formula; symmetry; case; functional; ionization energy [eV]; experiment
Rh2O3(II)-type Al2O3(100); -; 10.6 Å thick film; LDA; 6.40; -
α-quartz SiO2; P3121; (0001) surface, 7.3 Å film; PBEsol; 8.50; SiO2 (amorphous): ionisation energy 9.4 eV